According to HSE06, an O vacancy near the interface of amorphous Al2O3 on amorphous In3GaZn2O8 (2.0 Å into the amorphous Al2O3 from interface 1, at a site bonded to 2 Al + 1 In, Fermi level at the VBM of amorphous In3GaZn2O8, against O2 molecules) (remark: one site in one model; a nearby site is lower; a lower state of another sort isn't counted; a lower structure may be missing; not checked against measurements) has a ΔH_f (q = +2) of -0.96 eV.